{"compound": "TiRh2Al", "space_group": "I4/mmm", "method": "r2SCAN", "(ρλ)_c [10⁻¹⁶ Ω m²]": 5.584}
{"compound": "Ni2Ga2Ge", "space_group": "P-3m1", "method": "r2SCAN", "(ρλ)_c [10⁻¹⁶ Ω m²]": 21.52}
{"compound": "Mg-Pd-Ag compound Mg₄PdAg", "space_group": "P4/mmm", "method": "PBEsol", "(ρλ)_c [10⁻¹⁶ Ω m²]": 11.02}
{"compound": "Sc-Ru-Cu compound Sc₃Ru₂Cu", "space_group": "P4/mmm", "system": "on the lattice of Ti3Ru2Cu", "method": "PBEsol", "(ρλ)_c [10⁻¹⁶ Ω m²]": 7.946}
{"compound": "Si₂Al₃", "space_group": "R3̄m", "method": "r2SCAN", "(ρλ)_c [10⁻¹⁶ Ω m²]": 5.854}
{"compound": "AuIn₂Sn₂Sb (gold indium tin antimonide)", "space_group": "R3̄m", "method": "PBEsol", "(ρλ)_c [10⁻¹⁶ Ω m²]": 11.22}
{"compound": "LaZn₂P₂ (lanthanum zinc phosphide)", "space_group": "I4/mmm", "method": "r2SCAN", "(ρλ)_c [10⁻¹⁶ Ω m²]": 24.72}
{"compound": "CaCu₃Si (calcium copper silicide)", "space_group": "I4mm", "system": "on the lattice of CaPt3Si", "method": "r2SCAN", "(ρλ)_c [10⁻¹⁶ Ω m²]": 11.84}
{"compound": "ZnMg", "space_group": "R-3m", "method": "r2SCAN", "(ρλ)_c [10⁻¹⁶ Ω m²]": 9.154}
{"compound": "HfZrMoN₂ (hafnium zirconium molybdenum nitride)", "space_group": "R3m", "method": "r2SCAN", "(ρλ)_c [10⁻¹⁶ Ω m²]": 11.32}
{"compound": "BaAuGe3", "space_group": "I4mm", "system": "on the lattice of BaIrGe3", "method": "r2SCAN", "(ρλ)_c [10⁻¹⁶ Ω m²]": 65.53}
{"compound": "NbPd₂P₂ (niobium palladium phosphide)", "space_group": "P3̄m1", "method": "r2SCAN", "(ρλ)_c [10⁻¹⁶ Ω m²]": 9.513}
{"compound": "La-Ag-Cd compound La₂AgCd₃", "space_group": "P6̄m2", "method": "r2SCAN", "(ρλ)_c [10⁻¹⁶ Ω m²]": 12.86}
{"compound": "Ti-Ni-Al compound TiNi₂Al₃", "space_group": "P3̄m1", "method": "r2SCAN", "(ρλ)_c [10⁻¹⁶ Ω m²]": 9.108}
{"compound": "ZrRhCuSi₂ (zirconium rhodium copper silicide)", "space_group": "I4̄m2", "method": "r2SCAN", "(ρλ)_c [10⁻¹⁶ Ω m²]": 13.09}
{"compound": "Ba-Pd-Sn compound BaPdSn", "space_group": "P6₃/mmc", "method": "PBEsol", "(ρλ)_c [10⁻¹⁶ Ω m²]": 25.23}
{"compound": "CaLaCu₂As₂ (calcium lanthanum copper arsenide)", "space_group": "P3̄m1", "method": "PBEsol", "(ρλ)_c [10⁻¹⁶ Ω m²]": 81.06, "Voigt-Reuss-Hill Poisson ratio ν_VRH": 0.239, "isotropic aggregate VP [km/s]": 4.858, "vt (polycrystal) [km/s]": 2.845, "θD from elastic constants [K]": 345.6}
{"compound": "Ag-Cu-Al compound Ag₃CuAl₂", "space_group": "P3m1", "method": "r2SCAN", "(ρλ)_c [10⁻¹⁶ Ω m²]": 12.17}
{"compound": "Ba-Au compound BaAu₃", "space_group": "R3̄m", "method": "r2SCAN", "(ρλ)_c [10⁻¹⁶ Ω m²]": 86.43}
{"compound": "ZnNi2AuN", "space_group": "P4/mmm", "method": "r2SCAN", "(ρλ)_c [10⁻¹⁶ Ω m²]": 10.75}
{"compound": "La-Hf-Ga compound LaHf₂Ga₂", "space_group": "I4/mmm", "method": "PBEsol", "(ρλ)_c [10⁻¹⁶ Ω m²]": 9.324}
{"compound": "Ba₂YS₃ (barium yttrium sulfide)", "space_group": "P3̄m1", "method": "r2SCAN", "(ρλ)_c [10⁻¹⁶ Ω m²]": 94.42}
{"compound": "ZrNi₂Si₂ (zirconium nickel silicide)", "space_group": "I4/mmm", "method": "PBEsol", "(ρλ)_c [10⁻¹⁶ Ω m²]": 7.075}
{"compound": "Ta-Rh-Al compound TaRh₂Al₃", "space_group": "P4mm", "system": "on the lattice of TaAg2Al3", "method": "r2SCAN", "remark": "doubtful: a control may not isolate what it is meant to, or may not be quite as described", "(ρλ)_c [10⁻¹⁶ Ω m²]": 17.52}